Within PBEsol ΔSCF on r2SCAN+rVV10 geometries, a surface Hf atom (bonded to 6 O, and to N of the adsorbate; 3.2 Å below the adsorbate-free surface's top heavy atom) beside intact adsorbed SiH2(NMe2)2 on OH-terminated amorphous HfO₂ (6.7 OH nm⁻²) (coverage 0.84 per nm²) (remark: its lab check passed, but had no case like this; one small patch, and a learned potential made the glass; less sure for a transition metal in a compound) is found to have a ΔEB(Hf 4f7/2) relative to the substrate line of 0.26 eV.